{"compound": "ordered Ga0.5Al0.5N", "space_group": "P3m1, #156", "method": "RPBE", "theoretical energy band gap [eV]": 2.36}
{"compound": "Na6S2O8FCl", "space_group": "Fm-3m, #225", "method": "hybrid DFT (HSE06)", "theoretical energy band gap [eV]": 6.68}
{"compound": "GaFe3Sc2", "space_group": "P63/mmc, #194", "method": "PW91", "theoretical energy band gap [eV]": 0.00}
{"compound": "AlBN2", "space_group": "P-6m2, #187", "method": "PBE+D3(BJ)", "theoretical energy band gap [eV]": 2.45}
{"compound": "marcasite-type osmium diphosphide", "space_group": "Pnnm, #58", "system": "+2% axial strain along [100] at fixed cross-section", "method": "hybrid DFT (HSE06)", "theoretical energy band gap [eV]": 1.45, "measured": "unstrained OsP2 (Pnnm): optical gap 1.2 eV (ceramic, 298 K, diffuse reflectance)"}
{"compound": "PbCl2", "system": "sheet", "method": "HSE03", "theoretical energy band gap [eV]": 3.80}
{"compound": "SnZn2GeO6", "space_group": "R3, #146", "method": "HSE06@PBE", "theoretical energy band gap [eV]": 2.94}
{"compound": "ZnCaO2", "space_group": "R3m, #160", "method": "DFT (PBEsol)", "theoretical energy band gap [eV]": 1.55}